DFT results

We ran r2SCAN+rVV10 on an MFM capacitor at 0 V (ferroelectric: Pca21 Hf0.5Zr0.5O2 (111), both electrodes: Ir (111)) (10 cation monolayers, chemically ordered alloy, epitaxially strained fcc Ir, ideal abrupt monodomain, nonpolar reference cubic fluorite, at the interface carrying the positive polarization bound charge) (remark: not checked against measurements) and found that its areal density of Hf(film)–Ir(electrode) contacts is 13.3 per nm², its min. contact length (film Hf to electrode Ir) is 2.95 Å and its ⟨d⟩ of Hf(film)–Ir(electrode) contacts is 3.28 Å.